Simulation summary

Calculations on the (100) surface of tetragonal CaMnSi (P4/nmm) (7.9 Å film) with LDA (remark: doubtful: it includes the strain energy of another functional's geometry) yield a surface formation energy of 1.34 J m⁻².
With PET-MAD-S 1.6+D3(BJ) (machine-learned potential), we obtain for the (010) surface of monoclinic PtPdTe4 (P2_1/c) (10.2 Å film) a surface formation energy of 0.40 J m⁻².
With PBE, we obtain for the (001) surface of TiO2-II (Pbcn) (12.2 Å film) (remark: doubtful: it includes the strain energy of another functional's geometry) a surface formation energy of 1.04 J m⁻². Experiment gives TiO2 (rutile, P42/mnm) a mean surface energy of 2.2 J/m² (calorimetry).
With r2SCAN, we obtain for the (100) surface of orthorhombic Pd2InAs (Pmn2_1) (7.1 Å film) (remark: doubtful: it includes the strain energy of another functional's geometry) a surface formation energy of 1.05 J m⁻².
With WC, we obtain for the (111) surface of bcc Au (17.8 Å film) (remark: doubtful: it includes the strain energy of another functional's geometry) a surface formation energy of 1.15 J m⁻². As measured, Au (Fm-3m) has a mean surface energy of 1.37 J/m² (measurement temperature uncertain).
With BLYP, we obtain for the (10-10) surface of trigonal Rb2LiRhCl6 (P-3m1) (17.9 Å film) (remark: doubtful: it includes the strain energy of another functional's geometry) a surface formation energy of 0.03 J m⁻².
With LDA, we obtain for the (110) surface of cubic KBH4 (F-43m) (4.7 Å film) a surface formation energy of 0.33 J m⁻².
With LDA, we obtain for the (001) surface of β-MnB (8.1 Å film) (remark: doubtful: it includes the strain energy of another functional's geometry) a surface formation energy of 3.83 J m⁻².
Calculations on the (111) surface of cubic NiCu2 (Fm-3m) (9.5 Å film) with PBE yield a surface formation energy of 1.03 J m⁻².
With MACE-MPA-0 (machine-learned potential), we obtain for the (100) surface of IrPt (C2/m) (4.5 Å film) (remark: doubtful) a surface formation energy of 1.93 J m⁻².
With PBE, we obtain for the (111) surface of Ag (Fm-3m) (12.0 Å film) a surface formation energy of 0.75 J m⁻². Measurements on Ag (Fm-3m) find a mean surface energy of 1.12 J/m² (solid at melting point).
With LDA, we obtain for the (010) surface of Sc2InY2N5 (Immm) (4.7 Å film) (remark: doubtful: it includes the strain energy of another functional's geometry) a surface formation energy of 1.23 J m⁻².
With WC, we obtain for the (11-20) surface of hexagonal MnCo (P-6m2) (7.3 Å film) (remark: doubtful: it includes the strain energy of another functional's geometry) a surface formation energy of 4.17 J m⁻².
With PBE, we obtain for the (010) surface of orthorhombic SiO2 (Pna2_1) (10.7 Å film) a surface formation energy of 1.87 J m⁻². Experimentally, SiO2 (phase not stated) has a mean surface energy of 0.307 J/m² (silica).
With PBEsol+D3(BJ), we obtain for the (10-10) surface of rhombohedral CdAl (R-3m) (6.0 Å film) (remark: doubtful: it includes the strain energy of another functional's geometry) a surface formation energy of 1.15 J m⁻².
With LDA, we obtain for the (010) surface of orthorhombic CoNiSi2 (Pmn2_1) (15.6 Å film) a surface formation energy of 3.23 J m⁻².